crystal  case  functional  remark  harmonic wavenumber [cm-1]
α-cristobalite SiO2(101) with 4.9 single silanols per nm²  band of the O-H stretch of hydrogen-bonded OH bonded to Si (the lower in wavenumber of 2 such; one mode per cell) at the reacting site after the step O-H* + SiMe3(NEt2) → O-SiMe2(NEt2)* + CH4, 1.6 nm² cell  rev-vdW-DF2  such values missed their lab check in r2SCAN+rVV10; the product may have lower forms  2322